crystal & symmetry & functional & result \\
\hline
VKHSe$_{2}$O$_{7}$ & P2$_{1}$/m, No. 11 & r²SCAN+U & slope of E$_{g}$ versus pressure -154 meV/GPa; computed volume deformation potential of the band gap a$_{V}$ 4.32 eV; computed direct band gap deformation potential ∂E$_{g}$,dir/∂ln V 4.01 eV; d ln μ/d ln V of the magnetic moment μ 0.13; bulk modulus B 28.0 GPa \\
RaCeCl4 & C2/c & r²SCAN+U & magnetic moment per atom 0.00 μB per atom \\
PtPdLa$_{2}$ & Amm2, No. 38 & r2SCAN meta-GGA & ρλ product along the least favorable axis 17.2 ×10⁻¹⁶ Ω m² \\
LaTeO$_{4}$Cl & C2/m, No. 12 & r2SCAN meta-GGA & m$_{h}$* (∥ c) 0.74 m₀ \\
Cu$_{2}$GdLiF$_{8}$ & I422, No. 97 & r²SCAN+U & Gd atomic magnetic moment μ(Gd) 6.87 μ_B; Cu atomic magnetic moment μ(Cu) -0.80 μ_B; F atomic magnetic moment μ(F) -0.05 μ_B \\
C8H16Cl2N4O2 & P21 & r²SCAN+rVV10 shifted to the HSE06 gap & static refractive index n(0) 1.66; high-frequency dielectric constant 2.77; real part of the complex refractive index at 589 nm 1.68; double refraction at long wavelengths 0.122; Δn at 589 nm 0.131; Abbe's number 47 \\
Sc4AuSbO & Cmcm & r2SCAN meta-GGA & avg. Bader charge (Sc) 1.55 e; avg. Bader charge (Au) -2.69 e; avg. Bader charge (Sb) -1.99 e; avg. Bader charge (O) -1.52 e \\
Zr$_{3}$Sc$_{5}$ & Pmn2$_{1}$, No. 31 & r2SCAN meta-GGA & DOS(E$_{F}$) 1.23 per eV per atom \\
AuNb$_{4}$ & Fmmm, No. 69 & r2SCAN meta-GGA & Nb 4d partial density of states at the Fermi level per eV per Nb atom 0.88; Au 5d partial density of states at the Fermi level per eV per Au atom 0.15 \\
stannite GaZn$_{2}$CuS$_{4}$ & - & r2SCAN meta-GGA & modulus of elasticity in shear 37.4 GPa; elastic modulus 97.3 GPa; Poisson coefficient 0.30; crystal density 4.27 g/cm³; bulk modulus B 81.9 GPa; universal anisotropy 0.85 \\
Ag$_{2}$TlLiBr$_{6}$ & R3, No. 146 & HSE06 hybrid DFT & computed direct band gap 1.39 eV; computed band gap in the presence of spin-orbit coupling 1.38 eV; computed SOC-corrected minimum direct gap 1.38 eV \\
AcRbSiSe$_{4}$ & P2$_{1}$/m, No. 11 & r²SCAN+rVV10 & ΔH$_{f}$ -1.53 eV atom⁻¹ \\
ThNa$_{2}$Br$_{6}$ & Pnnm, No. 58 & r²SCAN+rVV10 shifted to the HSE06 gap & lowest photon energy with direct absorption coefficient α$_{dir}$ ≥ 1 μm⁻¹ 5.58 eV; computed onset–gap separation (E$_{onset}$ − E$_{gap}$) 0.22 eV; lowest photon energy with direct absorption coefficient α$_{dir}$ ≥ 10 μm⁻¹ 5.68 eV; α at 589 nm (direct transitions only) 0.00 per μm; theoretical maximum power conversion efficiency of a 0.5 μm thick solar cell from direct absorption 0.0 % \\
Ga$_{3}$Ag$_{5}$La$_{2}$ & Ibam, No. 72 & r2SCAN meta-GGA & ΔH$_{f}$ -0.34 eV atom⁻¹ \\
AlRh$_{5}$Ca$_{2}$B$_{2}$ & P4/mbm, No. 127 & r2SCAN meta-GGA & ΔH$_{f}$ -0.72 eV atom⁻¹ \\
Zn$_{2}$Ge$_{2}$As$_{3}$P & C2, No. 5 & r2SCAN meta-GGA & centre of gravity of the occupied As 4s states with respect to the top of the valence band -11.04 eV; number of 4p electrons per arsenic atom in filled states 3.9; centre of gravity of the occupied As 4p states with respect to the top of the valence band -3.07 eV; number of 3p electrons per phosphorus atom in filled states 4.0; centre of gravity of the occupied P 3p states with respect to the top of the valence band -3.44 eV \\